First-principles data

HSE06 on r²SCAN geometries predicts that a Ga atom (bonded to 4 O at 1.80 to 1.92 Å) in amorphous InGaZnO$_{4}$ (a-InGaZnO$_{4}$) (sample 4, generated by quenching, no defect introduced) (remark: such values missed their lab check; a learned potential made the glass) has a quadrupole coupling C_Q of ⁷¹Ga of 23.2 MHz.